We ran DFT-PBEsol on MnFeCoNi (space group Pmmn) (1 + 1 superlattice) and found that its DOS within ~0.4 eV of EF is 1.191 states/eV per atom, its spin polarization near the Fermi level is -18.17 % and its maximum atom-resolved spin moment is 2.790 μ_B.